- reaction Al(C2H5)2(Cp)* → Al(C2H5)(Cp)* + C2H5* on Al/Rh-terminated RhAl(110): optB88-vdW//rev-vdW-DF2 (remark: the same calculation in rev-vdW-DF2 missed its lab check; an adsorbate's ring lies on the surface, and has nearly left its metal) activation barrier from the adsorbed reactant 0.28 eV
- amorphous HfO2 with 6.7 OH per nm², band of the bend of OH bonded to two Hf (the highest in wavenumber of 5 such; one mode per cell) at the reacting site after the step O-H* + O-HfCl3* → (O)2HfCl2* + HCl (earlier: HfCl4 binds at O-H and loses Cl as HCl), 1.2 nm² cell: r2SCAN+rVV10 (remark: such values missed their lab check in r2SCAN+rVV10; one small patch, and a learned potential made the glass; the product may have lower forms) harmonic wavenumber 925 cm-1, harmonic wavenumber with D in place of H 708 cm-1
- Cu [Fm-3m], cleavage through a sheet of Zr on Cu sites in the (100) plane, 3.92 Zr per nm² or 1 per 4 primitive cells of the plane, neutral cell, cut between atomic planes 1.79 Å apart: RPBE on rescaled r2SCAN geometries (remark: the same calculation in r2SCAN missed its lab check) change in the relaxed work of separation per Zr atom (its segregation energy from the crystal to the new surface, negative if it embrittles) -0.09 eV, relative change in the relaxed work of separation (from the pure crystal's) -2.1 %
- α-cristobalite SiO2 (101) with a trimethylsiloxy grafting density of 2.4 nm⁻² and a surface OH density of 2.4 nm⁻², S atom (in O2S; bonded to 2 O, and to C of the surface) of reacted SO2 (turned into CH3O2S (with CH3 from the slab, on Si)), coverage 0.61 × 10¹⁴ cm⁻²: PBEsol ΔSCF on r2SCAN+rVV10 geometries (remark: its lab check passed, but had no case like this; one of several forms of this termination; other products may be lower) core-level S 2p3/2 binding energy (from the vacuum level of the adsorbate-free surface, calibrated to one measured line) 171.24 eV
- P at the coincidence interface between Cu(111) and bilayer graphene, solute on the most compressed Cu site, 0.66 nm² per solute atom, 12:13 surface-cell match, 16.1° rotation, graphene strain -1.5% and -1.5%: r2SCAN+rVV10 (remark: not checked against measurements; an idealized interface, with no sites tried inside the graphene) segregation energy from a substitutional site in bulk Cu (negative if bound) 0.09 eV
- diffusion of the Al vacancy along the coincidence interface of IrAl(110) with O-terminated α-quartz SiO2(0001), matched at 10:6 surface cells, rotated by 0°, SiO2 strained by 1.4% and -0.6%: GGA-PBEsol (remark: the same calculation in r2SCAN missed its lab check; an idealized interface) migration barrier (along [001]) 2.70 eV, migration barrier (along [1-10]) 2.15 eV, migration barrier in the easiest direction minus the bulk's -0.30 eV, migration barrier in the easiest direction minus the bulk's, plus the segregation energy 1.20 eV
- Ta (tantalum metal) [P42/mnm, no. 136], B–vacancy complex, lowest-energy Ta site: r2SCAN meta-GGA (remark: not checked against measurements) log10 of the vacancies per host atom needed to trap half of the B (100 °C) -26.0, log10 of the vacancies per host atom needed to trap half of the B (400 °C) -15.1, log10 of the vacancies per host atom needed to trap half of the B (800 °C) -10.1
- the reaction Rh(C2H4)2(Cp)* → Rh(cyclo[CCHCHCHCH])(C2H4)2* + H* on Rh(211) precovered with 1.7 (Cp) per nm², 1.78 nm² cell: optB88-vdW//rev-vdW-DF2 (remark: the same calculation in rev-vdW-DF2 missed its lab check on clean surfaces' barriers; the layer rearranges into a higher form than its reference, and a lower one may exist; an adsorbate's ring lies on the surface, and has nearly left its metal; an adsorbed state may be short-lived; the search may have missed a lower arrangement of the layer) activation barrier from the adsorbed reactant 0.92 eV